- Mg2Cd2SeS3 (C2): r²SCAN enthalpy of formation -1.2 eV/atom